{"compound": "monoclinic Cs2Hg3I8", "space_group": "Cm", "method": "HSE06", "calculated band gap [eV]": 2.6}
{"compound": "triclinic CsTlSn2Te6", "space_group": "P1", "method": "r²SCAN", "ΔH_f [eV/atom]": -0.4}
{"compound": "tetragonal Cs3ZnCl5", "space_group": "I4/mcm", "method": "r2SCAN+rVV10", "crystallographic density D_x [g/cm³]": 3.58, "cohesive energy of the solid [eV/atom]": 3.29}
{"compound": "Mg3Br4Cl2", "space_group": "C2/c", "method": "r2SCAN+rVV10", "crystallographic density D_x [g/cm³]": 3.40, "energy relative to competing phases [meV per atom]": 5, "cohesive energy of the solid [eV/atom]": 3.42}
{"compound": "orthorhombic Sc2HfO5", "space_group": "Cmcm", "method": "PBE", "net spin moment [μB/atom]": 0.0}
{"compound": "rhombohedral Rb3Ba2BiI4", "space_group": "R-3m", "method": "r²SCAN", "mean atomic volume [Å3/atom]": 49}
{"compound": "CsBiF6", "space_group": "Fm-3m", "method": "HSE06", "calculated band gap [eV]": 5.7}
{"compound": "tetragonal AgAu2SI", "space_group": "P4/nmm", "method": "r2SCAN+rVV10", "crystallographic density D_x [g/cm³]": 9.49, "energy relative to competing phases [meV per atom]": 83, "cohesive energy of the solid [eV/atom]": 3.12}
{"compound": "monoclinic K2PbCuCl6", "space_group": "P21/c", "method": "r2SCAN+rVV10", "net spin moment [μB/atom]": 0.0}
{"compound": "tetragonal Ti2NbAl", "space_group": "I4/mmm", "method": "r²SCAN", "elastic shear modulus [GPa]": 42, "E-modulus [GPa]": 115}
{"compound": "triclinic Y4Th3O12", "space_group": "P1", "method": "r²SCAN", "ΔH_f [eV/atom]": -3.9}
{"compound": "MnFe2TiO6", "space_group": "R3", "method": "r2SCAN+U", "maximum on-site magnetic moment [Bohr magnetons]": 4.08, "saturation magnetic polarisation J_s [T]": 0.56, "energy of the lowest non-ferromagnetic order relative to the ferromagnetic state [meV per magnetic atom]": -164.7}
{"compound": "cubic BeThF6", "space_group": "Fm-3m", "method": "r²SCAN", "ΔH_f [eV/atom]": -3.9}
{"compound": "trigonal SmErCl6", "space_group": "P-3", "method": "r²SCAN", "remark": "4f levels left out", "calculated band gap [eV]": 4.6}
{"compound": "cubic OsCu3Al4", "space_group": "Im-3m", "method": "PBE", "net spin moment [μB/atom]": 0.0}
{"compound": "MgMn2CrN4", "space_group": "Pmn21", "method": "r²SCAN", "crystallographic density D_x [g/cm³]": 4.30, "energy relative to competing phases [meV per atom]": 149, "cohesive energy of the solid [eV/atom]": 4.49}